Simulation summary

With DFT-PBE, we obtain for Al3 Au2 Co2 In3 (space group Pm) ((001) in-plane biaxial strain of +1.2%) an elastic strain energy of 2.244 meV per atom and a ⟨σ∥⟩ (tension positive) of 1.796 GPa.
Calculations on B2 N1 P1 (space group P-4m2) ((001) in-plane biaxial strain of -1.6%) with DFT-PBEsol yield an elastic strain energy of 7.289 meV per atom and a ⟨σ∥⟩ (tension positive) of -8.477 GPa.
With PET-OMAD-S (machine-learned potential), we obtain for Hf2SnSiO8 (space group I-4m2) (-1.5% biaxial strain in the (110) plane) an elastic strain energy of 5.021 meV per atom and a ⟨σ∥⟩ (tension positive) of -4.541 GPa.
With SevenNet-0 (machine-learned potential), we obtain for ε-FeSi (space group P213) (-3% uniaxial strain along [001]) an elastic strain energy of 4.775 meV per atom and a uniaxial stress (tension positive) of -4.864 GPa.
With GFN1-xTB (tight binding), we obtain for ordered PbSe0.75Te0.25 (space group C2/m) ((100) in-plane biaxial strain of -0.75%) an elastic strain energy of 0.793 meV per atom and a ⟨σ∥⟩ (tension positive) of -0.629 GPa.
With DFT-PBE, we obtain for β-Y2Si2O7 (space group C2/m) (+1.5% uniaxial strain along [010]) an elastic strain energy of 1.061 meV per atom and a uniaxial stress (tension positive) of 1.712 GPa.
Calculations on CdHg3Se4 (space group P-43m) (-1.5% biaxial strain in the (001) plane) with PET-MAD-S 1.6 (machine-learned potential) yield an elastic strain energy of 1.311 meV per atom and a ⟨σ∥⟩ (tension positive) of -0.458 GPa.
Calculations on an atomically thin sheet of Bi1 Ge1 S4 Sb1 (biaxially strained in plane by +1.6%) with DFT (LDA) yield an elastic strain energy of 3.010 meV per atom and an avg. in-plane σ2D (tension > 0) of 1.863 N/m.